Computed values

Compound, Space group, Case, Method, Result
tetragonal HfNbAg, I4mm, -, PBEsol+SOC, density of states within about 0.2 eV of the Fermi energy 0.699 states/eV per atom
trigonal Cd2SeTe, P3m1, +3% biaxial strain in the (11-20) plane, DFT-r2SCAN, calculated band-gap energy 0.32 eV